{"compound": "dissociation of adsorbed CH2 into CH* and H* on Si-terminated TaSi2(10-12)", "method": "harmonic transition-state theory on optB88-vdW//rev-vdW-DF2", "remark": "the same calculation in rev-vdW-DF2 missed its lab check on barriers", "log10 kb (s⁻¹ per site, unit coverages) at 300 °C": 6.9}
{"compound": "the reaction RhO(CH2CHCHCH2)* → RhO* + CH2CHCHCH2* on Rh(111)", "method": "harmonic transition-state theory on r2SCAN+rVV10//rev-vdW-DF2", "remark": "the same calculation in rev-vdW-DF2 missed its lab check on barriers; close to its periodic image, so may depend on the cell's size; the slab's lower magnetic state isn't used", "decadic logarithm of the forward rate coefficient in s⁻¹ at 200 °C": 7.2, "decadic logarithm of the forward rate coefficient in s⁻¹ at 300 °C": 8.1, "decadic logarithm of the forward rate coefficient in s⁻¹ at 400 °C": 8.7, "log10 kb (s⁻¹ per site, unit coverages) at 300 °C": 10.3}
{"compound": "cubic aluminium (Al)", "space_group": "Fm-3m, no. 225", "system": "free-standing 1.27 nm diameter [100] nanowire, 32 atoms per unit cell", "method": "r2SCAN", "remark": "this method missed its lab check on elements' work functions", "work function Φ [eV]": 4.29}
{"compound": "reaction MoH2Cp2(g) + 10 HCOOH(g) → Mo(s) + 20 CO(g) + 16 H2(g)", "method": "RPBE//rev-vdW-DF2", "remark": "this method missed its lab check, putting depositions too far uphill", "electronic energy change of the reaction, ΔE [eV]": 19.89, "reaction free energy at 200 °C with each gas at 1 bar [eV]": -0.77, "reaction free energy at 300 °C with each gas at 1 bar [eV]": -4.24, "reaction free energy at 400 °C with each gas at 1 bar [eV]": -7.73}